DFT results

Al$_2$Cu$_3$Sr in Cmcm, no. 63 by r2SCAN → n(Cu 3d) per atom summed over filled states 9.8, centre of gravity of the occupied Cu 3d states with respect to the Fermi energy -3.31 eV, n(Al 3p) per atom summed over filled states 2.9, centre of gravity of the occupied Al 3p states with respect to the Fermi energy -3.09 eV
NiSc$_2$Y in Immm, no. 71 by r2SCAN → n(Y 4d) per atom summed over filled states 2.2, centre of gravity of the occupied Y 4d states with respect to the Fermi energy -1.56 eV, n(Sc 3d) per atom summed over filled states 1.9, centre of gravity of the occupied Sc 3d states with respect to the Fermi energy -1.19 eV, n(Ni 3d) per atom summed over filled states 8.9, centre of gravity of the occupied Ni 3d states with respect to the Fermi energy -2.11 eV
C6H4Br2ClN in P21/c by r2SCAN+rVV10 → n(Br 4p) per atom summed over filled states 5.0, VBM-referenced center of mass of the occupied Br 4p partial DOS -3.13 eV, n(Cl 3p) per atom summed over filled states 5.1, VBM-referenced center of mass of the occupied Cl 3p partial DOS -3.78 eV
LiNi$_2$P$_2$ in I4/mmm, no. 139 by r2SCAN → n(Ni 3d) per atom summed over filled states 8.9, centre of gravity of the occupied Ni 3d states with respect to the Fermi energy -2.63 eV, n(P 3p) per atom summed over filled states 3.9, centre of gravity of the occupied P 3p states with respect to the Fermi energy -5.07 eV
Dy$_2$O$_7$Sn$_2$ in Fd$\bar{3}$m, no. 227 by r2SCAN → n(Dy 5d) per atom summed over filled states 1.1, VBM-referenced center of mass of the occupied Dy 5d partial DOS -2.50 eV, n(Sn 5s) per atom summed over filled states 0.6, VBM-referenced center of mass of the occupied Sn 5s partial DOS -6.16 eV, n(Sn 5p) per atom summed over filled states 0.9, VBM-referenced center of mass of the occupied Sn 5p partial DOS -3.63 eV
InTe$_3$YZn in Pnma, no. 62 by r2SCAN+rVV10 → n(Te 5s) per atom summed over filled states 1.8, VBM-referenced center of mass of the occupied Te 5s partial DOS -11.14 eV, n(Te 5p) per atom summed over filled states 4.6, VBM-referenced center of mass of the occupied Te 5p partial DOS -2.54 eV
C8H13F2N3O3S in P21 by r2SCAN+rVV10 → n(C 2p) per atom summed over filled states 2.5, VBM-referenced center of mass of the occupied C 2p partial DOS -5.96 eV, n(H 1s) per atom summed over filled states 0.6, VBM-referenced center of mass of the occupied H 1s partial DOS -6.46 eV, n(O 2p) per atom summed over filled states 4.6, VBM-referenced center of mass of the occupied O 2p partial DOS -4.00 eV
NiY$_4$Zn in F$\bar{4}$3m, no. 216 by r2SCAN → n(Y 4d) per atom summed over filled states 2.2, centre of gravity of the occupied Y 4d states with respect to the Fermi energy -1.35 eV, n(Ni 3d) per atom summed over filled states 8.9, centre of gravity of the occupied Ni 3d states with respect to the Fermi energy -2.12 eV, n(Zn 3d) per atom summed over filled states 10, centre of gravity of the occupied Zn 3d states with respect to the Fermi energy -6.95 eV
Al$_2$Ge$_2$Mg in P$\bar{3}$m1, no. 164 by r2SCAN → n(Al 3p) per atom summed over filled states 1.9, centre of gravity of the occupied Al 3p states with respect to the Fermi energy -5.29 eV, n(Ge 4s) per atom summed over filled states 1.4, centre of gravity of the occupied Ge 4s states with respect to the Fermi energy -9.00 eV, n(Ge 4p) per atom summed over filled states 3.6, centre of gravity of the occupied Ge 4p states with respect to the Fermi energy -3.29 eV
B$_2$Er$_3$Ni$_7$ in P6$_3$/mmc, no. 194 by r2SCAN → n(Er 5d) per atom summed over filled states 2.3, centre of gravity of the occupied Er 5d states with respect to the Fermi energy -2.85 eV, n(Ni 3d) per atom summed over filled states 8.8, centre of gravity of the occupied Ni 3d states with respect to the Fermi energy -2.45 eV, n(B 2p) per atom summed over filled states 2.7, centre of gravity of the occupied B 2p states with respect to the Fermi energy -4.51 eV
KHC$_2$O$_4$ in P2$_1$/c, no. 14 by r2SCAN+rVV10 → n(K 3p) per atom summed over filled states 6.0, VBM-referenced center of mass of the occupied K 3p partial DOS -11.00 eV, n(H 1s) per atom summed over filled states 0.4, VBM-referenced center of mass of the occupied H 1s partial DOS -8.26 eV, n(C 2p) per atom summed over filled states 1.9, VBM-referenced center of mass of the occupied C 2p partial DOS -6.34 eV
Rh$_2$SiSr$_2$ in C2/c, no. 15 by r2SCAN → n(Rh 4d) per atom summed over filled states 8.7, centre of gravity of the occupied Rh 4d states with respect to the Fermi energy -2.20 eV, n(Si 3p) per atom summed over filled states 2.9, centre of gravity of the occupied Si 3p states with respect to the Fermi energy -3.35 eV
Al$_4$Sr$_3$ in Immm, no. 71 by r2SCAN → n(Al 3p) per atom summed over filled states 2.8, centre of gravity of the occupied Al 3p states with respect to the Fermi energy -1.51 eV
AuPt$_9$Ti$_2$ in P4/mmm, no. 123 by r2SCAN → n(Ti 3d) per atom summed over filled states 2.7, centre of gravity of the occupied Ti 3d states with respect to the Fermi energy -3.11 eV, n(Pt 5d) per atom summed over filled states 8.9, centre of gravity of the occupied Pt 5d states with respect to the Fermi energy -3.60 eV, n(Au 5d) per atom summed over filled states 9.7, centre of gravity of the occupied Au 5d states with respect to the Fermi energy -4.35 eV
As$_2$NiRb$_2$ in Cmcm, no. 63 by r2SCAN+rVV10 → n(As 4p) per atom summed over filled states 4.0, VBM-referenced center of mass of the occupied As 4p partial DOS -3.00 eV
O$_{10}$Re$_2$Yb$_3$ in C2/m, no. 12 by r2SCAN → n(O 2p) per atom summed over filled states 4.8, centre of gravity of the occupied O 2p states with respect to the Fermi energy -4.50 eV
CaIn5Al in P4/mmm by r2SCAN → n(In 5s) per atom summed over filled states 1.3, centre of gravity of the occupied In 5s states with respect to the Fermi energy -5.02 eV, n(In 5p) per atom summed over filled states 2.0, centre of gravity of the occupied In 5p states with respect to the Fermi energy -3.08 eV, n(Al 3p) per atom summed over filled states 2.2, centre of gravity of the occupied Al 3p states with respect to the Fermi energy -4.18 eV
FeGdKO$_3$ in Cmcm, no. 63 by r2SCAN+U → n(Fe 3d) per atom summed over filled states 6.2, VBM-referenced center of mass of the occupied Fe 3d partial DOS -3.33 eV, n(O 2p) per atom summed over filled states 5.0, VBM-referenced center of mass of the occupied O 2p partial DOS -2.86 eV
Cu$_2$GaRh in F$\bar{4}$3m, no. 216 by r2SCAN → n(Cu 3d) per atom summed over filled states 9.7, centre of gravity of the occupied Cu 3d states with respect to the Fermi energy -3.21 eV, n(Rh 4d) per atom summed over filled states 8.5, centre of gravity of the occupied Rh 4d states with respect to the Fermi energy -2.75 eV, n(Ga 4s) per atom summed over filled states 1.2, centre of gravity of the occupied Ga 4s states with respect to the Fermi energy -7.62 eV
In$_2$Pt$_3$Si in Cmcm, no. 63 by r2SCAN → n(Si 3p) per atom summed over filled states 2.7, centre of gravity of the occupied Si 3p states with respect to the Fermi energy -4.69 eV
LaCrO3 in Pm-3m by r2SCAN+U → n(La 5d) per atom summed over filled states 1.1, VBM-referenced center of mass of the occupied La 5d partial DOS -3.90 eV, n(La 4f) per atom summed over filled states 0.2, VBM-referenced center of mass of the occupied La 4f partial DOS -2.79 eV, n(Cr 3d) per atom summed over filled states 4.1, VBM-referenced center of mass of the occupied Cr 3d partial DOS -2.56 eV
IrRhScZr in F$\bar{4}$3m, no. 216 by r2SCAN → n(Sc 3d) per atom summed over filled states 1.8, centre of gravity of the occupied Sc 3d states with respect to the Fermi energy -3.08 eV, n(Zr 4d) per atom summed over filled states 2.9, centre of gravity of the occupied Zr 4d states with respect to the Fermi energy -3.33 eV, n(Rh 4d) per atom summed over filled states 8.4, centre of gravity of the occupied Rh 4d states with respect to the Fermi energy -3.07 eV
YbNi2Zn3 in P6/mmm by r2SCAN → n(Yb 5d) per atom summed over filled states 2.5, centre of gravity of the occupied Yb 5d states with respect to the Fermi energy -3.31 eV, n(Yb 4f) per atom summed over filled states 13.7, centre of gravity of the occupied Yb 4f states with respect to the Fermi energy -0.32 eV, n(Ni 3d) per atom summed over filled states 9.0, centre of gravity of the occupied Ni 3d states with respect to the Fermi energy -1.72 eV
Ag2In2SiS6 in Cc by r2SCAN → n(Ag 4d) per atom summed over filled states 9.9, VBM-referenced center of mass of the occupied Ag 4d partial DOS -2.60 eV, n(In 5s) per atom summed over filled states 1.0, VBM-referenced center of mass of the occupied In 5s partial DOS -6.36 eV, n(In 5p) per atom summed over filled states 1.5, n(Si 3p) per atom summed over filled states 2.2